Computed values

compound  case  functional  remark  result
reaction Ru(chd)(CO)3* → Ru(CO)3* + chd* on Ru(10-15) precovered with 11.8 H per nm²  1.69 nm² cell, chd: 1,3-cyclohexadiene  r²SCAN+rVV10//rev-vdW-DF2  the same calculation in rev-vdW-DF2 missed its lab check on clean surfaces' barriers; DFT didn't follow the whole path  energy of the transition state relative to the gas-phase reactant -1.64 eV
the reaction MoCp(CO)2(NO)* → MoCp(CO)(NO)* + CO* on Mo(110) precovered with 6.8 O per nm²  1.75 nm² cell  RPBE//rev-vdW-DF2  the barrier may be too high, as the path starts above the reactants' lowest state  energy of the transition state relative to the gas-phase reactant -1.59 eV; energy of the transition state less that on the clean surface, both relative to the gas 1.33 eV
Ir(acac)(CO)2* → Ir(acac)(CO)* + CO* step on iridium (211) bearing 4.4 Al per nm²  1.82 nm² cell, acac: acetylacetonate  rev-vdW-DF2  this method missed its lab check on clean surfaces' barriers; only an estimate, as no saddle converged  energy of the transition state relative to the gas-phase reactant -2.92 eV; energy of the transition state less that on the clean surface, both relative to the gas 1.42 eV
reaction HCOOH* → COOH* + H* on Rh(111) precovered with 1.3 hfac per nm²  1.57 nm² cell, hfac: hexafluoroacetylacetonate  RPBE//rev-vdW-DF2  any barrier to entering the layer is left out  energy of the transition state relative to the gas-phase reactant 0.52 eV